Calculated properties

Compound	Symmetry	System	Method	Computed band gap [eV]
tetragonal SnSiTe	P4/nmm	-	PBE	0.00
(11-20) rhombohedral B2NP surface	R3m	5.8 Å film	PBEsol	1.10